DFT results

At the RPBE ΔSCF on r2SCAN+rVV10 geometries level, a surface Mo atom (bonded to 10 Mo, and to Ru of the adsorbate; 0.1 Å above the adsorbate-free surface's top heavy atom) beside intact adsorbed (2,4-dimethylpentadienyl)(ethylcyclopentadienyl)ruthenium on Mo(110) (clean surface) (coverage 0.89 per nm²) (remark: its lab check passed, but had no case like this; partly dissociated, with a bond stretched by over 18%) shows an EB(Mo 3d5/2) (EF = 0, calibrated to one experimental line) of 227.72 eV and an EB(Mo 3d5/2) − EB(substrate Mo 3d5/2) of -0.18 eV.